Task: estimate the PBEsol result for an In3PtBa(100) slab in I4mm, No. 107 (9.5 Å slab).
Answer: work function 3.66 eV

Task: estimate the r2SCAN result for a Co2Sc2Si(100) slab in Immm, No. 71 (5.6 Å slab).
Answer: work function 3.69 eV

Task: estimate the HSE06 result for the (110) surface of monoclinic V6C5 in C2/m (12.5 Å film).
Answer: work function 3.31 eV

Task: estimate the HSE06+D3(BJ) result for a two-dimensional crystal of Sn3TaS2Se6 in P2/m, No. 10 (1-layer) (remark: doubtful).
Answer: work function 5.41 eV

Task: estimate the MGGAC result for an Al2ScLa(110) slab in P4/mmm, No. 123 (10.0 Å slab).
Answer: work function 2.92 eV

Q: What does LDA give for a two-dimensional crystal of RuI3 (ruthenium(III) iodide) in P-31m, No. 162 (2 ML) (remark: doubtful)?
A: The work function is 5.31 eV.

Task: estimate the r2SCAN result for an AuNi2Zr2(101) slab in P4/mbm, No. 127 (10.4 Å slab).
Answer: work function 3.47 eV

Task: estimate the r2SCAN result for an Ir2HfY(110) slab in P4/mmm, No. 123 (6.8 Å slab).
Answer: work function 3.96 eV

Q: What does r2SCAN+D3(BJ) give for a Ga2IrO6(001) slab in Pnnm, No. 58 (12.5 Å slab)?
A: The work function is 5.90 eV.

Q: What does BEEF-vdW give for a NiIr2O6(001) slab in P4_2/mnm, No. 136 (18.5 Å slab)?
A: The work function is 6.15 eV.

Q: What does optB86b-vdW give for the (110) surface of Mg2YAu in Cmcm (12.1 Å film)?
A: The work function is 3.89 eV.

Q: What does HSE06 give for an In2AuSc3(101) slab in P4/mmm, No. 123 (12.7 Å slab)?
A: The work function is 3.67 eV.

Task: estimate the PBEsol result for an AgPtY2(110) slab in P4/mmm, No. 123 (5.0 Å slab).
Answer: work function 3.14 eV

Q: What does r2SCAN+rVV10 give for an YPo(001) slab in Fm-3m, No. 225 (6.2 Å slab)?
A: The work function is 3.39 eV.

Q: What does HISS give for a Sn3ZnMg4(110) slab in P4/mmm, No. 123 (11.3 Å slab)?
A: The work function is 3.96 eV.

Task: estimate the HSE06 result for an Al5NiPtBa(100) slab in Imm2, No. 44 (10.3 Å slab).
Answer: work function 3.73 eV